First-principles data

According to DFT-r2SCAN, D019 Fe3Ge (P6_3/mmc) has a G-modulus of 55.7 GPa, a modulus of elasticity in tension of 148 GPa, a Poisson's ratio σ of 0.33, a calculated density of 8.13 g cm⁻³, a hydrostatic bulk modulus of 140 GPa and a universal anisotropy of 0.91. At the DFT-r2SCAN level, Ag2As3 (C2/m) shows a G-modulus of 15.1 GPa, a modulus of elasticity in tension of 41.9 GPa, a Poisson's ratio σ of 0.39, a calculated density of 6.36 g cm⁻³, a hydrostatic bulk modulus of 58.7 GPa and a universal anisotropy of 6.5. According to DFT-r2SCAN, MoRhPd (I4mm) has a G-modulus of 102 GPa, a modulus of elasticity in tension of 268 GPa, a Poisson's ratio σ of 0.31, a calculated density of 11.5 g cm⁻³, a hydrostatic bulk modulus of 235 GPa and a universal anisotropy of 0.85. According to DFT-r2SCAN, La4AuAl12 (Im-3m) has a G-modulus of 54.1 GPa, a modulus of elasticity in tension of 130 GPa, a Poisson's ratio σ of 0.20, a calculated density of 4.97 g cm⁻³, a hydrostatic bulk modulus of 73.5 GPa and a universal anisotropy of 0.03.